First-principles data

zirconium monocarbide (Fm-3m, cubic), Ag diffusion via vacancies, substitutional on the C site, paired with V_C | r2SCAN meta-GGA (remark: not checked against measurements; activation energies built on it missed their lab check) | migration barrier in all three dimensions 3.42 eV | highest saddle-point energy for solute jumps, relative to the most stable solute–vacancy pair 1.99 eV
dissociation of adsorbed NH3 into adsorbed NH2 and H on PF3-precovered Mo(110) (3.6 PF3 per nm²), 1.12 nm² surface supercell | harmonic transition-state theory on rev-vdW-DF2 (remark: this method missed its lab check on clean surfaces' barriers; any barrier to entering the layer is left out) | log10 of the probability of reaction per impinging gas molecule at 300 °C, provided the layer does not block it 0.0
rupture of the Si–N linkage of Si(NH2)F2–NHSiH3 (a molecular model of silicon nitride) by H3PO4 and H3O⁺ acting together in water, with 3 extra water molecules treated explicitly, 1 mol L⁻¹ preassembled etchant, via an associative pathway | ωB97M-V/C-PCM//B3LYP-D4 (remark: this method missed its lab check; probably overstates the barrier, as another protonated group would leave first; ωB97M-V's Si-N barriers are far below those from measured etch rates) | Gibbs free energy barrier at 25 °C (largest rise from the reactants or any preceding minimum) 51.4 kJ mol⁻¹ | per-bond log10 TST rate (rate in s⁻¹) for 1 M preassociated etchant at T = 25 °C 3.8
wet-etch step in which aqueous F⁻ together with NH4⁺ breaks the Si-O bond of Si(OSiH3)(OH)2-OH (cluster model for SiO2), with 3 extra water molecules treated explicitly, 1 mol L⁻¹ preassembled etchant, via an associative pathway | ωB97M-V/SMD//B3LYP-D4 (remark: this method missed its lab check) | electronic energy of the reactant complex relative to the isolated reactants -61.1 kJ mol⁻¹ | electronic energy of the first transition state (Si-F bond formation) relative to the separated reactants -31.8 kJ mol⁻¹ | electronic energy change from the separated reactants to the first intermediate (adduct) -57.8 kJ mol⁻¹ | TS2 electronic energy (2 × H transfer, vs. free reactants) -5.7 kJ mol⁻¹ | electronic energy of the adduct intermediate IM2 with respect to the separated reactants -20.8 kJ mol⁻¹ | electronic energy of transition state 3, where the silicon–oxygen bond breaks and hydrogen is transferred, relative to infinitely separated reactants -11.4 kJ mol⁻¹
the gas-phase protolysis TiCl3F + HCl → TiCl4 + HF | ωB97X-D3(BJ) | entropy of activation at 298 K with respect to the free reactants (singlet channel, 1 bar standard state) -141.6 J/(mol K) | vibrational zero-point component of Δ‡H on the singlet PES referenced to the separated reactants 0.5 kJ mol⁻¹
amorphous In2O3 network, reaction In-O + H2S → In-SH + H-O of one molecule with one In-O bond, bond selected as typical, In–O distance 2.15 Å, first shell of 6 O for the attacked In and 3 In for the leaving O, In–O–In angles involving the bond 90°, 119° | PBE0-D3(BJ) on r²SCAN+rVV10 geometries (remark: a learned potential made the glass) | calculated HOMO–LUMO gap at Γ of the initial molecule-free cell 2.79 eV
α-quartz SiO2(0001) with 9.7 geminal silanols per nm², reaction O-H* + WF6 → O-WF5* + HF (first ligand exchange), 1.44 nm² surface cell | r²SCAN+rVV10 (remark: this method missed its lab check on barriers; a lower path may exist) | activation energy from the adsorbed state 0.78 eV | E_TS relative to the separated reactants 0.44 eV | E_a,rev from an intermediate 0.34 eV | effective barrier with desorption included (largest climb from any state to a later one along the reaction path) 0.78 eV
a Ga vacancy near the interface of SiO2 on the polar faces of GaN, 3.9 Å into the GaN from interface 2, the N face, (000-1), of GaN against SiO2, at a site bonded to 4 N | HSE06 hybrid DFT (remark: one site in one model; this method missed its lab check) | 14N isotropic hyperfine interaction at the main spin-bearing atom, charge state 0 11.7 MHz
adsorbed Rh(CH2CHCH2)3 on Rh(111) with preadsorbed NH at 5.7 per nm², 1.57 nm² surface supercell | rev-vdW-DF2 (remark: this method missed its lab check on clean surfaces; an adsorbed state may be short-lived; it may split as it lands; it binds differently on the clean surface) | ΔE_ads relative to the clean surface (positive = weaker adsorption) 1.09 eV
interstitial C atom close to the interface between Al2O3 and 4H-SiC(0001), 2.8 Å into the amorphous Al2O3 from interface 1, the Si face, (0001), of 4H-SiC against Al2O3, bonded to 1 Al + 2 O at charge +2, bonded to 2 Al + 1 H + 1 O at charge -2 | HISS (remark: one site in one model; the glass itself may hold the carrier; its rebonding leaves an atom further out short of a bond; the defect moves or rebonds away from this site; the same calculation in HSE06 missed its lab check) | ε(-1/-2) − E_VBM, 4H-SiC 3.16 eV
hydroxylated (010) surface of β-Ga2O3 with OH densities of 5.8 nm⁻² (terminal) and 5.8 nm⁻² (bridging), surface Ga atom (bonded to 5 O, and to F of the adsorbate; 1.9 Å below the adsorbate-free surface's top heavy atom; Ga-O 1.88 to 2.12 Å, Ga-adsorbate F 2.06 Å) beside intact adsorbed MoF6, at a coverage of 0.73/nm² | PBEsol ΔSCF on r²SCAN+rVV10 geometries (remark: its lab check passed, but had no case like this; its calibration, in a metal, may not carry over; at best metastable, as a reacted form is lower; a bond of the surface opens) | Ga 2p3/2 binding energy (referenced to the vacuum level of the adsorbate-free surface, calibrated to one measured line) 1122.77 eV
gas-phase silylation MoH2(EtCp)2 + SiH4 → MoH2(EtCp)(SiH3) + EtCpH, EtCpH: 1-ethylcyclopentadiene | PBE0-D3(BJ)//ωB97X-D3(BJ) (remark: not checked against measurements; an atom bridges the metal and another atom in the product) | enthalpy change of the reaction at 298 K 249.3 kJ mol⁻¹
a 3-atom Ti cluster on hydroxylated α-Al2O3(0001), with 15.3 bridging OH per nm², lowest form found, including any reaction with the surface | r²SCAN+rVV10 (remark: this method missed its lab check; it reacts with the surface, and a lower structure may well be missing) | E_form per atom (vs. bulk metal) -0.39 eV
a single Zr adatom on bare InP(110) | HSE06//r²SCAN+rVV10 (remark: the same calculation in r2SCAN+rVV10 missed its lab check on barriers; the adatom is metastable, as it's lower once it enters or rearranges the surface; it may sink or react before it hops; it lies within the top layers, so is no ordinary adatom) | adatom migration barrier for hopping in the most favorable direction 1.504 eV
reaction Ir(acac)(CO)2* + O* → Ir(CO)2* + CH3C(O)2CHC(CH3)O* on Ir(111) precovered with 5.0 O per nm², 1.61 nm² cell, acac: acetylacetonate | harmonic transition-state theory on optB88-vdW//rev-vdW-DF2 (remark: the same calculation in rev-vdW-DF2 missed its lab check on clean surfaces' barriers; the barrier may be too high, as the path starts above the reactants' lowest state; only an estimate, as no saddle converged; may be too fast, as any rise to the separated fragments isn't counted) | log10(k_f/s⁻¹) at 200 °C, per site at unit coverages -6.2 | log10(k_f/s⁻¹) at 300 °C, per site at unit coverages -2.7 | log10(k_f/s⁻¹) at 400 °C, per site at unit coverages -0.3
the reaction Ru(hfac)2(CO)2* → Ru(hfac)2(CO)* + CO* on Ru(0001) precovered with 5.0 H per nm², 1.59 nm² cell, hfac: hexafluoroacetylacetonate | harmonic transition-state theory on r²SCAN+rVV10//rev-vdW-DF2 (remark: the same calculation in rev-vdW-DF2 missed its lab check on clean surfaces' barriers; the search may have missed a lower arrangement of the layer; any barrier to entering the layer is left out; may be too fast, as any rise to the separated fragments isn't counted) | log10 of the probability of reaction per impinging gas molecule at 300 °C, provided the layer does not block it 0.0
bare CoSi2(111), ending in a Si-Co-Si trilayer, Hf atom (bonded to 3 N and C, and to 3 Co and Si of the surface) of intact adsorbed HfCp(NMe2)3, coverage 0.91 per nm² | PBEsol ΔSCF on r²SCAN+rVV10 geometries (remark: its lab check passed, but had no case like this; partly dissociated, with a bond stretched by over 18%; its calibration, in a metal, may not carry over; less sure for a transition metal in a compound) | BE(Hf 4f7/2) relative to the Fermi edge with single-line experimental calibration 15.73 eV
the reaction Ta((CH3)3CN)(N(CH3)2)3(NH)* → Ta((CH3)3CN)(N(CH3)2)2(NH)* + N(CH3)2* on N-terminated ε-TaN(10-11) | RPBE//rev-vdW-DF2 (remark: this method puts whole depositions too far uphill) | surface reaction energy ΔE, each adsorbate in its own cell -1.80 eV
first transition state in the aqueous cleavage of the Si-C bond of SiF3-C2H5 (a cluster model of a low-k film, as made or after a plasma) by HF, 3 further explicit waters, etchant at 1 mol/L, associative path; at this point: Si-F forms and H transfer | B3LYP-D4/C-PCM | Si–C_LG distance (LG: leaving group) 1.842 Å | modulus of the imaginary frequency ω_i 216 1/cm | length of the partially formed Si-F bond 2.320 Å | angle between the incoming and leaving groups at the reaction center 85 °
RuAl (Pm-3m), Be migration by the vacancy mechanism, on Ru's site, paired with a vacancy of Ru, rich limits set by the pure elements or spontaneous vacancies, ignoring other compounds | RPBE on r²SCAN geometries (remark: the same calculation in r2SCAN missed its lab check; an upper bound; diffusion in real samples may be far faster) | Q with thermal equilibrium vacancies (Ru-rich limit) 3.55 eV | Q with thermal equilibrium vacancies (Al-rich limit) 2.28 eV
interstitial Au in fluorinated silica glass (SiOF) containing 7% F, E_F = E_CBM − E_g/2 | r²SCAN+rVV10 on r²SCAN geometries (remark: not checked against measurements; the glass is a bond-switching model) | charge state with the lowest formation energy 1 e
amorphous 1:4:1 indium-gallium-zinc oxide, Ga atom (bonded to 5 O; 3.28 Å from the defect) at an O vacancy holding one H (charge -1; as H on metal; the missing O was bonded to 1 In, 2 Ga and 1 Zn; nearest metals Ga at 1.7 Å, Zn at 2.1 Å, In at 2.3 Å, Ga at 2.6 Å and Ga at 3.4 Å) | r2SCAN meta-GGA (remark: such values missed their lab check; a learned potential made the glass; metals trap two of the electrons, and in HSE06 such forms are almost never as stable as charge +1; includes a lasting rearrangement of the glass) | ⁷¹Ga C_Q 16.2 MHz | EFG asymmetry parameter η 0.23
amorphous 2:1:2 indium-gallium-zinc oxide, 28 Zn atoms, quenched sample no. 5, free of defects | r2SCAN meta-GGA (remark: not checked against measurements; a learned potential made the glass) | initial-state Zn 1s core-electron binding energy (CEBE) relative to the mean of all Zn atoms, averaged across the 23 with bonds to 4 O 0.07 eV | initial-state Zn 1s core-electron binding energy (CEBE) relative to the mean of all Zn atoms, averaged across the 5 with bonds to 5 O -0.34 eV
monolayer of HfOF2 isostructural with NbOI2, relaxed from a polar initial structure | DFT (PBEsol) (remark: not checked against measurements; it has no polar well) | lattice constant along the metal–oxygen chains 3.937 Å | unit-cell length along the halogen-bridged direction 6.621 Å | thickness t between the top and bottom planes of atoms 2.57 Å | M–M bond alternation across the halogen bridges, long minus short 0.000 Å
hexagonal lanthanum(III) oxide (P-3m1, trigonal), O-site N next to a missing O atom (N_O–v_O), charge 0, spin 1/2, on the O site with 6 La at a mean 2.73 Å and the O site with 4 La at a mean 2.39 Å, about Cs symmetry, nucleus: La with 6 O at 2.30 to 2.73 Å, with the most spin | PBEsol on HSE06 geometries | atomic spin population (Voronoi partitioning) 0.132 electrons
SnO2 (tetragonal, P42/mnm) with 2.08% I occupancy of the O site (1.1×10²¹ cm⁻³), periodic neutral doping, host r2SCAN lattice, single mirror plane at the site, without spin-orbit coupling | LAK on r²SCAN geometries (remark: not checked against measurements; another form is close in energy, and other methods may prefer it) | ratio of doped to pristine band group velocity at the Fermi level, with supercell folding corrected for 0.99 | Bloch spectral weight of the unfolded band at the Fermi level E_F 91 % | iodine admixture in the band at the Fermi energy 2.4 % | replaced-atom character of the undoped band at the Fermi surface 0.9 %
AlN(10-10) with NH2 and H coadsorbed one per site on all first-layer Al and N atoms respectively, band of the antisymmetric N-H stretch of NH2 bonded to Al and Hf (one mode per cell) at the reacting site before the step N-H* + N-Hf(NH2)3* → (N)2Hf(NH2)2* + NH3 (earlier: HfCl4 binds at N-H and loses Cl as HCl, then NH3 replaces the grafted group's Cl with NH2, releasing HCl (three times)), 0.9 nm² supercell | rev-vdW-DF2 (remark: not checked against measurements) | IR band intensity per simulation cell (electric field along the surface normal) 0.0 km/mol
MgO (Fm-3m), N on O's site next to Na on Mg's site, charge +4, Cs symmetry, local vibrational mode: the 2nd highest of 3 | HSE06 at r²SCAN's lattice (remark: its lab check passed, but had no case like this) | vibrational frequency in the harmonic approximation 899 1/cm
outward diffusion of B at the Si-terminated MnP-type RhSi(011) surface, axes b < a < c, 1.3 B atoms/nm², from its most stable site up to 2.15 Å deep to that on the surface | r²SCAN+rVV10 + harmonic transition-state theory on rescaled rev-vdW-DF2 geometries and vibrations (remark: not checked against measurements; metastable, as a structure with a displaced host atom lies lower) | base-10 logarithm of the rate constant in s⁻¹ at 200 °C 5.1 | base-10 logarithm of the rate constant in s⁻¹ at 300 °C 6.5 | base-10 logarithm of the rate constant in s⁻¹ at 400 °C 7.4
reactant complex of the gas-phase oxidative addition Ir(Me-amd)(CO) + CH3CH2I → Ir(Me-amd)(C2H5)I(CO), singlet; Me-amd: N,N'-dimethylacetamidinate | ωB97X-D3(BJ) | molar entropy at 298 K and 1 bar referenced to the isolated reactants -181.6 J/(mol K) | overall charge on the first reactant's atoms by Hirshfeld (stockholder) partitioning -0.24 e
Al2O3 on Al0.25Ga0.75N(0001), Ga atom (bonded to 3 N at 1.95 to 1.97 Å; 1.9 Å from the defect's centre; 3.5 Å into the Al0.25Ga0.75N from the interface at the Ga face (0001) of Al0.25Ga0.75N) at an N vacancy (charge +1; 4.0 Å into the Al0.25Ga0.75N from the interface at the Ga face (0001) of Al0.25Ga0.75N) in a stack | HSE06 hybrid DFT (remark: one small model of the interface; the glass has partly ordered) | ground-state IAO charge of Ga 0.61 e
InGaZnO4 (P2/m), Li on Zn's site next to Li on Zn's site, Ga and Zn ordered in rows, charge -1, spin 1/2, about Cs symmetry, nucleus: O with 1 Ga at 1.89 Å and 2 Li at 2.01 Å, with the most spin | r²SCAN on HSE06 geometries (remark: in a test radical the isotropic part was over 25% off the all-electron value) | isotropic hyperfine parameter a for ¹⁷O -95.5 MHz | ¹⁷O anisotropic hfi parameter (A∥ − a)/2 -122 MHz